Simulation summary

Pb2ZrTiO6 in R3m, interstitial Mo | r2SCAN (remark: this charge state isn't settled) | Bader charge of the Mo atom in charge state 0 0.86 e | Bader charge of the Mo atom in charge state -1 0.74 e
rutile (TiO2), Mo_i | r2SCAN (remark: the guest may have taken a host atom's site; this charge state isn't settled) | Bader charge of the Mo atom in charge state +5 2.67 e
B-Ta2O5 in C2/c, interstitial Mo | r2SCAN | Bader charge of the Mo atom in charge state 0 1.31 e